Calculated properties

crystal & space group & system & method & computed smallest valence-to-conduction band gap at the same k-point [eV] \\
\hline
Ga3PAs2 & Cc & biaxially strained by +1.5% in the (010) plane & PBE0@PBE & 2.046 \\
GeSi11 & Pmm2 & uniaxially strained by +1% along [010] & GW (G0W0@PBE) & 0.979 \\